| Compound | System | Method | Remark | Adsorption energy before reaction, E(adsorbed) − E(separated) [eV] | Energy of reaction between isolated reactants and isolated products [eV] | pre-desorption reaction energy, from separated reactants to adsorbed products [eV] | Energy required to desorb the gaseous product [eV] |
|---|---|---|---|---|---|---|---|
| Ge(001) surface with a 2×1 surface unit cell and H termination | reaction SiH2Cl2(g) + H* → SiH2Cl* + HCl(g) (exchange with a surface group; the molecule's Si atom gives one of its own H atoms to the leaving group, and takes the surface's) at a surface Sn atom next to Ge, lateral cell area of 2.56 nm² | rev-vdW-DF2//r2SCAN+rVV10 | not checked against measurements | -0.24 | 0.43 | 0.20 | 0.23 |